Calculated properties

| Crystal | Space group | Case | experiment | Functional | Result |
|---|---|---|---|---|---|
| Sn₂GeSiO₈ | Cmmm, no. 65 | +3% biaxial strain parallel to (001) | - | GGA-PBE | calculated minimum direct band gap 0.817 eV |
| NaBaZrBiO₆ | F4̄3m, no. 216 | -0.5% biaxial strain parallel to (001) | - | PET-OMat-S (machine-learned potential) | strain energy 0.726 meV atom⁻¹; average in-plane normal stress (+ tensile, − compressive) -1.565 GPa |
| cubic WO₃ | - | (001) plane strained biaxially by +2.4%, remaining dimensions unchanged | unstrained WO3 (P21/c): band gap = 2.7 eV | HSE06@PBE | calculated band-gap energy 2.02 eV |
| PdNiGe₂ | Pmn2₁, no. 31 | (010) plane strained biaxially by -2.4%, remaining dimensions unchanged | - | optB86b-vdW | electronic density of states near the Fermi level (within about 0.2 eV) 0.265 states/eV per atom; strain energy 16.55 meV atom⁻¹; average in-plane normal stress (+ tensile, − compressive) -7.665 GPa |
| InBN₂ | P3m1, no. 156 | - | - | MACE-MPA-0 (machine-learned potential) | lowest zone-center optical phonon frequency (negative if imaginary) -188.3 cm⁻¹ |
| Cd2Zn3SeTe4 | R3m | -2.4% uniaxial strain along [1-100] | - | GGA-PBEsol | length of lattice vector a 4.283 Å; c lattice constant 53.75 Å; volumetric mass density 5.796 g/cm3; average nearest-neighbor distance 2.625 Å; shortest Zn–neighbor distance in the first coordination shell 2.619 Å; distance from zinc to the furthest atom in its first coordination sphere 2.645 Å |
| AuBr | - | sheet, +1.5% uniaxial strain in its plane, at right angles to a shortest lattice vector | - | WC | CBM depth below vacuum 3.25 eV |
| Al₃AsSb₂ | P3m1, no. 156 | - | - | GGA-PBEsol | volumetric mass density 4.096 g/cm3; average nearest-neighbor distance 2.568 Å; length of lattice vector a 4.229 Å; average Al-site bond length (4 nearest neighbors) 2.599 Å |